Calculated properties

r2SCAN+D3(BJ) gives trigonal V4ZrS5Se5 [P3m1] a density of states within about 0.4 eV of the Fermi energy of 0.525 states/eV per atom, a DOS spin polarization near EF of 80.62 % and a largest single-site spin moment (m_max) of 1.270 μ_B. PBEsol gives LiTlZrF6 [P312] a mean atomic volume of 17.0 Å³ per atom. PBEsol+DMFT predicts that tetragonal Hf4Mn intermetallic [I4/m] has a largest long-lived d-shell local moment in the paramagnetic state of 0.147 μ_B, a maximum instantaneous local moment of a d shell of 1.781 μ_B and an effective mass enhancement of 1.056. PBEsol gives rhombohedral Ba2NF [R-3m] (under 2 GPa pressure) a mean atomic volume of 21.5 Å³ per atom.